First-principles data

Compound  Symmetry  Method  Result
CoHfTe2  No. 64  r2SCAN+rVV10  Co-site μ_spin magnitude (incl. SOC) 1.16 μB
FeIr2  No. 141  DFT (r2SCAN)  Fe-site μ_spin magnitude (incl. SOC) 3.15 μB
Li2AgPtF8  No. 65  DFT (r2SCAN)  Ag-site μ_spin magnitude (incl. SOC) 0.51 μB
Ti5TaFe6  No. 65  DFT (r2SCAN)  Ti-site μ_spin magnitude (incl. SOC) 0.57 μB; Ta-site μ_spin magnitude (incl. SOC) 0.33 μB; Fe-site μ_spin magnitude (incl. SOC) 1.08 μB; total spin magnetic moment with spin-orbit coupling 1.33 μB per formula unit
Fe6IrPt5  Immm  DFT (r2SCAN)  Fe-site μ_spin magnitude (incl. SOC) 3.31 μB
CaBiIrO6  No. 163  DFT (r2SCAN)  Ir-site μ_spin magnitude (incl. SOC) 0.62 μB
Tl2HgNpCl6  No. 146  r2SCAN+rVV10  Np-site μ_spin magnitude (incl. SOC) 2.72 μB; total spin magnetic moment with spin-orbit coupling 2.87 μB per formula unit
HgCrIO6  P312  DFT (r2SCAN)  Cr-site μ_spin magnitude (incl. SOC) 2.33 μB
Rb3CeU2Se6  No. 12  r2SCAN+rVV10  Ce-site μ_spin magnitude (incl. SOC) 1.09 μB; U-site μ_spin magnitude (incl. SOC) 2.53 μB; total spin magnetic moment with spin-orbit coupling 6.77 μB per formula unit
Ba2Cu2Cm2Ti2O11  No. 123  DFT (r2SCAN)  Cu-site μ_spin magnitude (incl. SOC) 0.49 μB
Hf5FeRu4  P4/mmm  DFT (r2SCAN)  Fe-site μ_spin magnitude (incl. SOC) 1.21 μB
BaCo4Sb12  Im-3  DFT (r2SCAN)  Co-site μ_spin magnitude (incl. SOC) 0.63 μB; total spin magnetic moment with spin-orbit coupling 2.00 μB per formula unit